First-principles data

Al$_3$Sc (Pm$\bar{3}$m), randomly distributed substitutional Ir on Al sites, Al-site fraction 16%, overall site fraction 12.0/100; DFT (PBEsol); typical distance from Ir to the nearest Ir: 2.97 Å; typical distance from Ir to the nearest Sc: 2.80 Å; typical distance from Ir to the nearest Al: 2.68 Å; typical distance from Sc to the nearest Sc: 3.98 Å; typical distance from Sc to the nearest Al: 2.80 Å; typical distance from Al to the nearest Al: 2.75 Å